DFT results

* gaseous MoF(NH2), name: amidofluoromolybdenum: ωB97M-V//ωB97X-D3(BJ) Mo 5s share of the orbital emptied by vertical ionization 45 %, Mo 4d share of the orbital emptied by vertical ionization 40 %, N 2p share of the orbital emptied by vertical ionization 6 %, share of the orbital emptied by vertical ionization that lies outside the free atoms' occupied shells 6 %, root-mean-square radius of the orbital emptied by vertical ionization 1.6 Å
* gas-phase dissociative electron attachment e⁻ + AlMe(O2CH) → Al(O2CH)⁻ (rearranged) + CH3: ωB97M-V//ωB97X-D3(BJ) (remark: not checked against measurements) thermochemical threshold energy at 0 K 1.73 eV
* monoclinic HfO2 (space group P21/c), N on O's site next to N on O's site, charge +1, spin 1/2, on the O site with 3 Hf at a mean 2.08 Å and the O site with 3 Hf at a mean 2.08 Å, about C1 symmetry, nucleus: N with 1 N at 1.36 Å and 2 Hf at 2.10 to 2.19 Å, part of the defect and with the most spin: PBEsol on HSE06 geometries isotropic ¹⁴N hyperfine coupling a 15.3 MHz, axial ¹⁴N hyperfine coupling b (A∥ = a + 2b) 26.4 MHz, quadrupole coupling eQVzz/h of ¹⁴N -4.21 MHz, net spin on the atom (in its Voronoi cell) 0.537 electrons
* gas-phase reaction CH3CH2SH + Si(NH2)(OSiH3)3 → NH3 + Si(OSiH3)3(SCH2CH3), second reactant: a molecular model of an amino group on oxide; surface modeled: silicon oxynitride: r2SCAN-D4//ωB97X-D3(BJ) (remark: not checked against measurements) reaction enthalpy at 298 K 7.3 kJ/mol